With ωB97M-V//ωB97X-D3(BJ), we obtain for the gas-phase dissociative ionization e⁻ + Al(iPr)Cl2 → AlCl2 + iPr⁺ + 2 e⁻ (remark: not checked against measurements) a minimum energy thermochemically required for the reaction at 0 K of 10.44 eV.
Calculations on the gas-phase dissociative ionization e⁻ + Al(SiMe3)Cl2 → AlCl2⁺ + SiMe3 + 2 e⁻ with PBE0-D3(BJ)//ωB97X-D3(BJ) (remark: not checked against measurements) yield a minimum energy thermochemically required for the reaction at 0 K of 10.93 eV.
Calculations on ion-pair production in the gas phase (e + Si(CF$_3$)Cl$_2$ → SiCl$_2$⁺ + CF$_3$⁻ + e) with r2SCAN-D4//ωB97X-D3(BJ) (remark: not checked against measurements) yield a minimum energy thermochemically required for the reaction at 0 K of 9.63 eV.
With PBE0-D3(BJ)//ωB97X-D3(BJ), we obtain for the gas-phase reaction e + TiCl(NH$_2$) → NH$_2$⁺ + TiCl + 2e (remark: not checked against measurements) a minimum energy thermochemically required for the reaction at 0 K of 15.02 eV.
With r2SCAN-D4//ωB97X-D3(BJ), we obtain for the gas-phase DEA reaction HfH$_2$F + e⁻ → HfH$_2$⁻ + F (remark: not checked against measurements; a structure keeps a stray imaginary mode) a minimum energy thermochemically required for the reaction at 0 K of 6.56 eV.
Calculations on the gas-phase dissociative electron attachment e⁻ + SiH(NHMe) → SiH⁻ + NHMe with r2SCAN-D4//ωB97X-D3(BJ) (remark: not checked against measurements) yield a minimum energy thermochemically required for the reaction at 0 K of 2.65 eV.
Calculations on the gas-phase dissociative electron attachment e⁻ + Me-amd → CH3NC(CH3)N + CH3⁻ (parent molecule: the neutral radical of the N,N'-dimethylacetamidinato ligand) with ωB97M-V//ωB97X-D3(BJ) (remark: not checked against measurements) yield a minimum energy thermochemically required for the reaction at 0 K of 3.11 eV.
Calculations on the gas-phase dissociative ionization e⁻ + Mo(NtBu)2Me → Mo(NtBu)2 + CH3⁺ + 2 e⁻ with ωB97M-V//ωB97X-D3(BJ) (remark: not checked against measurements; a ground state's spin is unsure) yield a minimum energy thermochemically required for the reaction at 0 K of 12.69 eV.
Calculations on the gas-phase ion-pair formation e⁻ + MoCpCl(CO)3 → MoCpCl(CO)2⁻ + CO⁺ + e⁻ with PBE0-D3(BJ)//ωB97X-D3(BJ) (remark: not checked against measurements) yield a minimum energy thermochemically required for the reaction at 0 K of 13.16 eV.
Calculations on the gas-phase ion-pair formation e⁻ + Ru(MeCp) → Ru⁺ + MeCp⁻ + e⁻ with PBE0-D3(BJ)//ωB97X-D3(BJ) (remark: not checked against measurements; an atom's spin-orbit lowering may be too small) yield a minimum energy thermochemically required for the reaction at 0 K of 8.79 eV.
Calculations on the gas-phase dissociative electron attachment e⁻ + AsMe → As⁻ + CH3 with ωB97M-V//ωB97X-D3(BJ) (remark: not checked against measurements) yield a minimum energy thermochemically required for the reaction at 0 K of 1.61 eV.
Calculations on the gas-phase dissociative ionization e⁻ + AlMePh → AlPh + CH3⁺ + 2 e⁻ with r2SCAN-D4//ωB97X-D3(BJ) (remark: not checked against measurements) yield a minimum energy thermochemically required for the reaction at 0 K of 12.17 eV.
Calculations on the gas-phase dissociative ionization e⁻ + SnHEt3 → SnEt3⁺ + H + 2 e⁻ with PBE0-D3(BJ)//ωB97X-D3(BJ) (remark: not checked against measurements) yield a minimum energy thermochemically required for the reaction at 0 K of 9.16 eV.
Calculations on the gas-phase electron–SnH$_3$F collision process yielding the SnH$_2$F⁺ fragment ion, a neutral H atom and 2 free electrons with r2SCAN-D4//ωB97X-D3(BJ) (remark: not checked against measurements) yield a minimum energy thermochemically required for the reaction at 0 K of 11.22 eV.
With CCSD(T)//ωB97X-D3(BJ), we obtain for the gas-phase dissociative ionization e⁻ + GaH2Me → GaH2⁺ + CH3 + 2 e⁻ (remark: not checked against measurements) a minimum energy thermochemically required for the reaction at 0 K of 10.24 eV.
With r2SCAN-D4//ωB97X-D3(BJ), we obtain for the gas-phase dissociative electron attachment e⁻ + InMe2(NC4H8) → InMe(NC4H8)⁻ + CH3 (ligand: pyrrolidino) (remark: not checked against measurements) a minimum energy thermochemically required for the reaction at 0 K of 0.85 eV.
With PBE0-D3(BJ)//ωB97X-D3(BJ), we obtain for the TaCl$_3$ + F⁻ channel of DEA to gaseous TaFCl$_3$ (remark: not checked against measurements; a ground state's spin is unsure) a minimum energy thermochemically required for the reaction at 0 K of 2.60 eV.
Calculations on the FeI + I⁻ channel of DEA to gaseous FeI$_2$ with B2GP-PLYP-D3(BJ)//ωB97X-D3(BJ) (remark: not checked against measurements; a ground state's spin is unsure) yield a minimum energy thermochemically required for the reaction at 0 K of 0.44 eV.
With B2GP-PLYP-D3(BJ)//ωB97X-D3(BJ), we obtain for the reaction BrCN(g) + e⁻ → N⁺(g) + CBr⁻(g) + e⁻ (parent molecule: cyanogen bromide) (remark: not checked against measurements) a minimum energy thermochemically required for the reaction at 0 K of 21.10 eV.
Calculations on the gas-phase dissociative electron attachment e⁻ + SiMe3(SH) → SiMe2(SH) + CH3⁻ with B2GP-PLYP-D3(BJ)//ωB97X-D3(BJ) (remark: not checked against measurements) yield a minimum energy thermochemically required for the reaction at 0 K of 3.82 eV.
With r2SCAN-D4//ωB97X-D3(BJ), we obtain for the gas-phase dissociative ionization e⁻ + Nb(NtBu)(NEt2) → Nb(NEt2)⁺ (rearranged) + NtBu + 2 e⁻ (remark: not checked against measurements; a ground state's spin is unsure) a minimum energy thermochemically required for the reaction at 0 K of 10.70 eV.
Calculations on dissociative electron ionisation of isolated Co(CO) (products: Co⁺, CO, 2 e⁻) with r2SCAN-D4//ωB97X-D3(BJ) (remark: not checked against measurements) yield a minimum energy thermochemically required for the reaction at 0 K of 9.58 eV.
With r2SCAN-D4//ωB97X-D3(BJ), we obtain for dissociative electron attachment to gas-phase Pt(CO)$_2$(OH$_2$) producing Pt(CO)$_2$⁻ and H$_2$O (remark: not checked against measurements) a minimum energy thermochemically required for the reaction at 0 K of -0.95 eV.
With B2GP-PLYP-D3(BJ)//ωB97X-D3(BJ), we obtain for the gas-phase dissociative electron attachment e⁻ + n-C5H12 → nBu⁻ + CH3 (parent molecule: pentane) (remark: not checked against measurements) a minimum energy thermochemically required for the reaction at 0 K of 3.78 eV.